DFT results

At the AFQMC level, CaZnSe2 [R-3m, no. 166] shows a cohesive energy of the solid of 3.484 eV per atom. In the lab, AgI (phase not stated) shows a cohesive energy of 108 kcal/mol, or 2.34 eV per atom. At the AFQMC level, AgI [P-3m1, no. 164] shows a cohesive energy of the solid of 2.471 eV per atom. According to AFQMC, AlSn3C3N [Pm, no. 6] has a cohesive energy of the solid of 4.905 eV per atom. Experiment gives RbCl (Fm-3m) a cohesive energy of 151.6 kcal/mol. According to AFQMC, RbCl [P63/mmc, no. 194] has a cohesive energy of the solid of 3.296 eV per atom. According to AFQMC, CsRbLiAlH6 [P3m1, no. 156] has a cohesive energy of the solid of 2.461 eV per atom.